Simulation summary

Formula, Space group, System, Theory, Remark, N(E) within ~0.4 eV of EF [states/eV per atom]
barium yttrium cobalt phosphide BaYCo₄P₄, "P4/mmm, tetragonal", "neutral nitrogen interstitial defect (Nᵢ), 40-atom supercell", LDA, "doubtful: the cells may be in different spin or electronic states, so their differences needn't come from the stated change", 0.739